Computed values

We ran r2SCAN+rVV10 on a polar Pca2_1 Hf0.5Zr0.5O2(001) slab between the (110) faces of two molybdenum electrodes shorted together (8 cation planes thick, ordered alloy, bcc Mo strained to fit the film, abrupt single-domain model, polarization counted from cubic fluorite, with W in place of all the outermost cations and 1 O added for each outermost cation at its top interface, polarized away from the top interface, planes counted from the interface that the polarization points away from) (remark: not checked against measurements; the film became distorted at an interface) and found that its DOS at the Fermi level in cation layer 7 is 0.0068 per eV per cation and its DOS at the Fermi level in cation layer 8 is 0.15 per eV per cation.
When a polar Pca2_1 Hf0.5Zr0.5O2(001) slab between the (110) faces of two tungsten electrodes shorted together (8 cation planes thick, ordered alloy, bcc W strained to fit the film, abrupt single-domain model, polarization counted from cubic fluorite, with 1/2 F added for each outermost cation at its top interface, polarized away from the top interface, planes counted from the interface that the polarization points away from) is calculated with r2SCAN+rVV10 (remark: not checked against measurements), the DOS at the Fermi level in cation layer 7 is 0.0079 per eV per cation and the DOS at the Fermi level in cation layer 8 is 0.21 per eV per cation.